With hybrid DFT (HSE06), we obtain for Mg2Zn3S2Se3 in Imm2 (+1% biaxial strain in the (010) plane) a m_e* of 0.18 m_0.